Simulation summary

At the r2SCAN level, PtMg3 (Pm-3m) shows a ρ_calc of 6.31 g/cm3, an E_hull (compound itself excluded from the hull) of 117 meV/atom, an atomization energy per atom of 3.21 eV per atom and a N(E_F) of 0.31 per eV per atom. Experiment gives InSe (R3m) a formation enthalpy of -118 kJ/mol (rhombohedral, 298 K). According to r2SCAN, gamma-InSe has a heat of formation of -0.7 eV per atom.